First-principles data

According to vdW-DF-C09, Mg2CdZnSeS3 (Cm) has a formation energy referenced to the Cm phases of Mg2CdZnSe4 and Mg2CdZnS4 of 4.291 meV per atom.